Simulation summary

hexagonal aluminium nitride in P6₃mc, No. 186, brittle cleavage on a (101̄0) plane containing an interstitial iron layer, wurtzite structure, 1.62 Fe per nm² or 1 per 4 primitive cells of the plane, neutral cell, cut between atomic planes 1.79 Å apart, with Al and N outermost on both sides / r²SCAN (remark: not checked against measurements) / change in unrelaxed cleavage energy per Fe atom with respect to the pristine crystal -3.37 eV / maximum traction under rigid separation 37.0 GPa / relative change in peak traction with respect to the pure crystal -17.0 %